Calculated properties

## Sr3BCNCl2 (space group Pnma)
r2SCAN shifted to the HSE06 gap results
a-axis refractive index at 589 nm: 2.01
b-axis refractive index at 589 nm: 2.01
refractive index at 589 nm for light polarized along c: 2.29

## Tl2PbTa2O7 (space group I4/mmm, no. 139)
r2SCAN shifted to the HSE06 gap results
refractive index at 589 nm (E ⊥ c): 2.46
refractive index at 589 nm for light polarized along c: 2.45

## CsRbNpF6 (space group P-31c, no. 163)
r2SCAN shifted to the HSE06 gap results
refractive index at 589 nm (E ⊥ c): 1.42
refractive index at 589 nm for light polarized along c: 1.41

## C9H7BrCl3N3 (space group P2_1, no. 4)
r2SCAN+rVV10 shifted to the HSE06 gap results
b-axis refractive index at 589 nm: 1.66
refractive index at 589 nm in a direction 34° from the a axis: 1.92
refractive index at 589 nm at 13° to the c axis: 2.05

## SrTa2O3(PO4)2 (space group R-3m, no. 166)
r2SCAN shifted to the HSE06 gap results
refractive index at 589 nm (E ⊥ c): 1.86
refractive index at 589 nm for light polarized along c: 1.85

## CsMn(SeO4)2 (space group C2/m, no. 12)
r2SCAN shifted to the HSE06 gap results
principal refractive index at 589 nm (axis close to the bc-plane normal): 1.71
b-axis refractive index at 589 nm: 1.77
refractive index at 589 nm at 10° to the c axis: 1.77

## Cs2K2Cd3O5 (space group P-1, no. 2)
r2SCAN shifted to the HSE06 gap results
refractive index n at 19° from [010] (λ = 589 nm): 1.97
refractive index at 589 nm in a direction 43° from the a axis: 2.02
refractive index at 589 nm at 30° to the c axis: 2.04

## BaLuCuFeO5 (space group P4mm)
r2SCAN+U shifted to the HSE06 gap results
refractive index at 589 nm (E ⊥ c): 2.42
refractive index at 589 nm for light polarized along c: 2.07

## PrSi2P6 (space group Cmc2_1, no. 36)
r2SCAN shifted to the HSE06 gap results
a-axis refractive index at 589 nm: 3.86
b-axis refractive index at 589 nm: 4.09
refractive index at 589 nm for light polarized along c: 3.80

## RhAt3 (space group C2/m)
r2SCAN+rVV10 shifted to the HSE06 gap results
refractive index at 589 nm for light polarized nearly perpendicular to the ab plane: 3.78
refractive index at 589 nm in a direction 6° from the a axis: 4.32
b-axis refractive index at 589 nm: 4.55

## CsAuCl2 (space group P6_3/mmc, no. 194)
r2SCAN+rVV10 shifted to the HSE06 gap results
refractive index at 589 nm (E ⊥ c): 1.53
refractive index at 589 nm for light polarized along c: 1.68

## LiAcNbN3 (space group C2/c, no. 15)
r2SCAN shifted to the HSE06 gap results
principal refractive index at 589 nm (axis close to the bc-plane normal): 2.84
b-axis refractive index at 589 nm: 3.06
refractive index at 589 nm at 7° to the c axis: 3.26

## Mn2PdO6 (space group C2/m, no. 12)
r2SCAN+U+rVV10 shifted to the HSE06 gap results
refractive index at 589 nm at 40° to the c axis: 2.32
b-axis refractive index at 589 nm: 2.96
refractive index at 589 nm in a direction 48° from the a axis: 3.01

## RbBaPS4 (space group Pnma, no. 62)
r2SCAN+rVV10 shifted to the HSE06 gap results
a-axis refractive index at 589 nm: 2.11
b-axis refractive index at 589 nm: 2.14
refractive index at 589 nm for light polarized along c: 2.12

## RbLiSm2S4 (space group Cmcm, no. 63)
r2SCAN+rVV10 shifted to the HSE06 gap results
a-axis refractive index at 589 nm: 2.41
b-axis refractive index at 589 nm: 2.34
refractive index at 589 nm for light polarized along c: 2.37

## C19H14O4 (space group P-1, no. 2)
r2SCAN+rVV10 shifted to the HSE06 gap results
refractive index n at 58° from [010] (λ = 589 nm): 1.61
refractive index n at 34° from [010] (λ = 589 nm): 1.97
refractive index at 589 nm at 41° to the c axis: 1.99

## RbBi3O4Cl2 (space group Amm2, no. 38)
r2SCAN shifted to the HSE06 gap results
a-axis refractive index at 589 nm: 2.21
b-axis refractive index at 589 nm: 2.21
refractive index at 589 nm for light polarized along c: 2.06

## TlAgCuBr3 (space group P2_1/m, no. 11)
r2SCAN+rVV10 shifted to the HSE06 gap results
refractive index at 589 nm at 31° to the c axis: 2.22
b-axis refractive index at 589 nm: 2.26
refractive index at 589 nm in a direction 17° from the a axis: 2.27

## Rb3TbY2Te6 (space group C2/m)
r2SCAN+rVV10 shifted to the HSE06 gap results
refractive index n for 589 nm light polarised normal to (001): 2.56
a-axis refractive index at 589 nm: 2.81
b-axis refractive index at 589 nm: 2.81

## Tl2PbHgBr4 (space group C2/m)
r2SCAN+rVV10 shifted to the HSE06 gap results
refractive index at 589 nm at 30° to the c axis: 2.49
refractive index at 589 nm in a direction 51° from the a axis: 2.62
b-axis refractive index at 589 nm: 2.69

## LiAlSiO4·H2O (space group Pna2_1, no. 33)
r2SCAN shifted to the HSE06 gap results
a-axis refractive index at 589 nm: 1.51
b-axis refractive index at 589 nm: 1.51
refractive index at 589 nm for light polarized along c: 1.53

## K3LiCr2O8 (space group P-3m1)
r2SCAN shifted to the HSE06 gap results
refractive index at 589 nm (E ⊥ c): 1.94
refractive index at 589 nm for light polarized along c: 1.98

## PbCuCoF6 (space group C2/c)
r2SCAN+U shifted to the HSE06 gap results
refractive index at 589 nm at 44° to the c axis: 1.61
refractive index at 589 nm in a direction 46° from the a axis: 1.64
b-axis refractive index at 589 nm: 1.65

## Cs5CoO2Te (space group P4/mmm, no. 123)
r2SCAN+rVV10 shifted to the HSE06 gap results
refractive index at 589 nm (E ⊥ c): 2.44
refractive index at 589 nm for light polarized along c: 2.00

## Fr2TaSCl5 (space group I4mm, no. 107)
r2SCAN+rVV10 shifted to the HSE06 gap results
refractive index at 589 nm (E ⊥ c): 1.91
refractive index at 589 nm for light polarized along c: 2.10

## Pb4RhSb3O13 (space group R3m, no. 160)
r2SCAN shifted to the HSE06 gap results
refractive index at 589 nm (E ⊥ c): 2.42
refractive index at 589 nm for light polarized along c: 2.46

## PbMgSn2Cl8 (space group P2/m, no. 10)
r2SCAN shifted to the HSE06 gap + spin-orbit coupling results
refractive index at 589 nm at 22° to the c axis: 2.13
refractive index at 589 nm in a direction 22° from the a axis: 2.14
b-axis refractive index at 589 nm: 2.17

## Ta4Ir5Sb5 (space group I-4, no. 82)
r2SCAN shifted to the HSE06 gap results
refractive index at 589 nm (E ⊥ c): 4.66
refractive index at 589 nm for light polarized along c: 4.67

## C7H11MnN2O4P (space group P2_1, no. 4)
r2SCAN+rVV10 shifted to the HSE06 gap results
b-axis refractive index at 589 nm: 1.67
refractive index at 589 nm in a direction 15° from the a axis: 1.67
refractive index at 589 nm at 14° to the c axis: 1.74

## SrReN3 (space group C2/c, no. 15)
r2SCAN shifted to the HSE06 gap results
refractive index at 589 nm in a direction 8° from the a axis: 2.56
b-axis refractive index at 589 nm: 2.58
refractive index at 589 nm for light polarized nearly perpendicular to the ab plane: 2.80

## CmMnSbO (space group P4/nmm)
r2SCAN shifted to the HSE06 gap results
refractive index at 589 nm (E ⊥ c): 3.97
refractive index at 589 nm for light polarized along c: 4.03

## C13H13ClN2O (space group P-1, no. 2)
r2SCAN+rVV10 shifted to the HSE06 gap results
refractive index at 589 nm in a direction 26° from the a axis: 1.62
refractive index at 589 nm at 51° to the c axis: 2.27
refractive index n at 26° from [010] (λ = 589 nm): 2.58